formula, system, theory, remark, result
the gas-phase ion-pair formation e⁻ + MgCp(NEt2) → MgCp⁻ + NEt2⁺ (rearranged) + e⁻, -, PBE0-D3(BJ)//ωB97X-D3(BJ), not checked against measurements, thermochemical reaction threshold ΔE(0 K) 7.10 eV
HfO2/SiO2 dielectric stack on the (001) surface of Si0.75Ge0.25 constrained in plane to the Si lattice constant, "Si atom (bonded to 1 O at 1.63 Å, 1 C at 1.86 Å and 2 Ge at 2.37 Å; bonded to the added C; 0.4 Å into the Si0.75Ge0.25 from the Si0.75Ge0.25/SiO2 interface at the channel's lower face) at a Si dangling bond (backed by two Ge and one O) with added CH3 (charge 0; 1.1 Å into the amorphous SiO2 from the Si0.75Ge0.25/SiO2 interface at the channel's lower face) in a stack", PBEsol ΔSCF on HSE06 geometries, atoms' shifts narrowly missed their lab check; one small model of the interface; the alloy is an ordered stand-in; the frozen core made Si's shifts 12% too large in test molecules, Si 2p binding energy shift with respect to the same atom without the defect -0.07 eV; initial-state component of the Si 2p CLS vs. the same atom in the defect-free cell -0.07 eV; contribution of final-state screening to the silicon 2p XPS shift compared with the same atom without the defect 0.00 eV